Simulation summary

At the rev-vdW-DF2 level, inward migration of O at the CoSi2(111) surface with Si termination (the most weakly bound atom of an adsorbed layer of 4.0 O atoms/nm² (2 per cell), with the others left on the surface, from its most stable site on the surface to that up to 2.58 Å deep) (remark: not checked against measurements; the thin clean slab is slightly more stable with its upper planes slid; a whole plane shifted sideways, so it may depend on the slab's size; the saddle leads to a state with another adatom moved) shows a pre-exponential factor at 300 °C of 6.2e+12 s⁻¹.
At the ωB97X-D3(BJ) level, gaseous BMe2(OAc)⁻ (doublet, anion of: (acetato)dimethylborane) (remark: the ion is at best metastable) shows a zero-point energy correction of 3.471 eV.
According to r²SCAN+rVV10, Ba-doped m-HfO2 (P21/c), 3.12 cat% Ba, with 1.56% compensating O vacancies (clamped to the polar phase's (111) plane at +2% biaxial strain, in its own lowest orientation, one quasi-random Hf31BaO63 cell) has an effective coordination number of barium of 6.3, an average bond length of Ba of 2.573 Å, an effective coordination number of hafnium of 6.6, an average bond length of Hf of 2.122 Å, an effective coordination number of oxygen of 3.3 and an average bond length of O of 2.120 Å.
At the r²SCAN+rVV10 level, HexSH adsorbed on hydroxylated α-Al2O3(0001), with 15.3 bridging OH per nm² (coverage 0.73 per nm², intact) shows a smallest H-acceptor separation among adsorbate-donated S-H···O hydrogen bonds of 2.10 Å and a largest-magnitude change in S-H bond length on adsorption (signed) of 0.010 Å.
At the r²SCAN on HSE06 geometries level, the B_C-V_C associate in 4H-carborundum (4H polytype, charge 0, spin 1/2, on the quasi-cubic site of C and the quasi-cubic site of C, about C1 symmetry, nucleus: C with 4 Si at 1.86 to 1.90 Å, 1.86 Å from the atom with the most spin) shows an atomic spin population (Voronoi partitioning) of 0.031 electrons.
According to r2SCAN, an O atom (bonded to 2 In and 1 Ga; 3.74 Å from the defect) at interstitial H (charge -1; as a hydroxyl; nearest metals In at 2.4 Å, In at 2.5 Å, Zn at 2.6 Å, Zn at 2.8 Å and Ga at 3.1 Å) in amorphous InGaZnO4 of low density (5.24 g/cm³) (remark: such values missed their lab check; a learned potential made the glass; metals trap two of the electrons, and in HSE06 such forms are almost never as stable as charge +1; includes a lasting rearrangement of the glass) has a ¹⁷O NMR quadrupolar coupling parameter C_Q of 5.89 MHz and a η (EFG) of 0.32.
At the PBE0-D3(BJ)//ωB97X-D3(BJ) level, the gas-phase ion-pair formation e⁻ + Te(iPr)F → Te(iPr)⁺ + F⁻ + e⁻ (remark: not checked against measurements) shows an Eth (thermochemical, 0 K) of 8.30 eV.
At the HSE06-D3//r²SCAN+rVV10 level, adsorbed atomic O on substrate-free monolayer MoSe2 (coverage 0.66 per nm²) (remark: not checked against measurements) shows a ΔE_ads (negative means binding) of -2.29 eV and an E_ads (vs. ½ O2) of 0.43 eV.
According to r²SCAN-D4/SMD//B3LYP-D4, HF-mediated Si–N bond cleavage in the Si(OH)2F-NHSiH3 cluster model of SiN_x in water (3 further explicit waters, etchant at 1 mol/L, associative path) (remark: this method missed its lab check) has a relative Gibbs energy of the pre-reactive complex (25 °C, separated reactants as zero) of 10.7 kJ/mol, a ΔG‡(TS1) relative to separated reactants (Si–F formation + 2 H transfers, 25 °C) of 33.2 kJ/mol, a ΔG of the first intermediate (adduct) vs. separated reactants at 25 °C of 9.9 kJ/mol, a ΔG‡(TS2, H transfer) measured from the separated reactants at 25 °C of 9.6 kJ/mol, a G(INT2, adduct) − G(separated reactants) at 25 °C of -17.8 kJ/mol and a relative Gibbs energy of TS3 (Si-N scission, 25 °C, separated reactants = 0) of -8.2 kJ/mol.
According to LAK + Landauer transport, C at the asymmetric 52.2° grain boundary (3 -4 0)/(2 -11 10) (Σ75) in fcc Cu (lowest arrangement found, 4.17 solute atoms per nm²) (remark: the same calculation in r2SCAN missed its lab check on pure metals' clean boundaries; the solute changed the boundary's structure; a lower structure may exist) has an impurity-induced excess boundary resistance (resistance × area) of 0.277 fΩ m², an area-normalized resistance of 0.479 fΩ m², a mean electron reflectance of 35.8 % and a Landauer conductance per unit cross-sectional area of 0.7484 ×10¹⁵ S/m².
At the r²SCAN-D4//PBE0-D3(BJ) level, the gas-phase reaction Si(SiMe3)F3 → SiF3 + SiMe3 shows a reaction enthalpy for bond cleavage at 298 K of 336.1 kJ/mol.
At the PBEsol + Boltzmann transport with a constant mean free path level, Sc5Rh2In4 intermetallic [Pbam] (r2SCAN structure, axes c < a < b) (remark: not checked against measurements) shows a three-axis-averaged transverse orbital Δρ/ρ(0) at Bℓ = 100 T nm (ℓ the mean free path) of 2.6 %, a three-axis-averaged transverse orbital Δρ/ρ(0) at Bℓ = 1000 T nm (ℓ the mean free path) of 50 %, a three-axis-averaged longitudinal orbital magnetoresistance at Bλ = 100 T·nm of 1.2 % and a three-axis-averaged longitudinal orbital magnetoresistance at Bλ = 1000 T·nm of 17 %.
According to r²SCAN+rVV10, W-for-Hf substitution at the (010)-plane 180° ferroelectric domain wall in o-phase (Pca2_1) Hf0.5Zr0.5O2 (with the tetragonal pattern reversed and the polar layers in register, which is locally Pbca, cations ordered in planes that alternate along c, charge +2, defect at (0, 0, 0) of the non-polar parent's cell, one defect per 53 Å² of wall) has a shortest bond length of W at its most favorable position at the domain wall of 1.83 Å, a W Bader charge at the energetically favoured wall site of 3.15 e, a d_min(W) in the preferred domain of 1.83 Å and a Bader atomic charge of W in the domain where it is most stable of 3.15 e.
According to r²SCAN on r²SCAN+rVV10 geometries, a Ru atom (bonded to 10 C) of intact adsorbed (benzene)(1,3-cyclohexadiene)ruthenium on Ru(0001)-(2×2) with 0.25 ML of O in hcp sites (coverage 0.99 per nm²) has a ground-state q_Bader(Ru) of 0.63 e, a final-state partial charge on Ru from Bader analysis, including the charge of the core hole of 0.31 e and an adsorbate Bader electron gain in the core-hole state (overstates charge transfer) of 0.53.
At the CCSD(T)//ωB97X-D3(BJ) level, dissociative ionization of gas-phase SiFBr2I by electron impact to give SiFBrI⁺ + Br + 2e⁻ (remark: not checked against measurements) shows an Eth (thermochemical, 0 K) of 11.53 eV.
According to ωB97M-V without VV10//ωB97X-D3(BJ), gaseous ScCl2(NCO) (name: dichloro(isocyanato)scandium) has a molecular dipole moment of 0.51 D.
According to r²SCAN with HSE06 band edges, Cu on Si's site in diamond cubic Si [Fd-3m] (remark: a charge may not be stable; a further charge may be stable; this method missed its lab check) has a lowest thermodynamically stable charge state of -2 e.
At the r²SCAN+rVV10 level, PH3 on Si0.5Ge0.5(100) with Si–OH and Ge–H on every dimer, arranged on alternate sides of the row (coverage 0.82 per nm², intact) (remark: one random arrangement of the alloy) shows a slab deformation energy of 0.02 eV, an adsorbate preparation energy of 0.01 eV, an interaction term of the adsorption energy, with adsorbate and surface in their deformed geometries of -0.36 eV, a nonlocal dispersion contribution to the adsorption energy of -0.11 eV, a change in zero-point energy upon adsorption of 0.05 eV and a highest normal-mode wavenumber of the adsorbate in the harmonic approximation of 2429 1/cm.
At the HSE06-D3(BJ)//r²SCAN+rVV10 level, the reaction O-H* + Ta(NMe2)5 → O-Ta(NMe2)4* + HNMe2 (Ta(NMe2)5 = pentakis(dimethylamido)tantalum) on Cu2O(100) with 5.6 bridging OH per nm² (a model of copper's native oxide) (1.43 nm² cell) (remark: r2SCAN+rVV10 missed its lab check on barriers) shows an activation barrier relative to the adsorbed state of 0.36 eV and an energy of the transition state with respect to the separated reactants of -0.95 eV.
At the ωB97M-V//ωB97X-D3(BJ) level, the gas-phase dissociation Nb(O)Me⁻ → NbO⁻ + CH3 (remark: not checked against measurements; a ground state's spin is unsure) shows a dissociation energy (T = 0 K) of 2.46 eV.
At the RPBE level, an adsorbed aluminum cluster of 2 atoms on the clean Ti-terminated TiN(111) surface (lowest form found, unreacted with the surface) (remark: the same calculation in r2SCAN+rVV10 missed its lab check; the program warned about an electronic state; the slab's magnetism may be an artefact) shows an energy gain per atom on clustering of isolated adatoms (positive if clustering is favorable) of 0.17 eV, a binding energy of one atom to the rest of the adsorbed cluster, relative to an isolated adatom (positive if bound) of 0.34 eV, an energy per metal atom referenced to the bulk phase of the metal of -0.24 eV and a binding energy per atom relative to free atoms (positive = bound) of 3.40 eV.
According to r²SCAN + dilute-defect thermodynamics with r²SCAN vibrations, the point defect Al_i in Zr4Al3 intermetallic [P6/mmm] (Al-Al dumbbell on Al's site, oriented about ⟨112⟩) (remark: not checked against measurements; uses lower magnetic states in which it wasn't relaxed) has a base-10 logarithm of the equilibrium number of defects per lattice site at 400 °C in the stoichiometric compound of -30.6, a log10 of the equilibrium defect site fraction (per lattice site) at 400 °C, 0.2 at.% Al excess of -25.9 and a log10 of the equilibrium defect site fraction (per lattice site) at 400 °C, 0.2 at.% Zr excess of -35.3.
According to scalar-relativistic ωB97M-V, the technetium–osmium neutral-atom pair in isolation (lowest electronic state found, classical scattering by the repulsive part of the potential, by centre-of-mass energy) (remark: not checked against measurements) has a σm at 100 eV of 4.73 Å², a σm at 300 eV of 3.26 Å², a σm at 1000 eV of 1.96 Å² and a σm at 3000 eV of 1.11 Å².
At the B2GP-PLYP-D3(BJ)//ωB97X-D3(BJ) level, the gas-phase dissociation Pt(C2H4)(CO)2 → Pt(CO)2 + C2H4 (remark: not checked against measurements) shows a BDE(0 K) of 1.14 eV.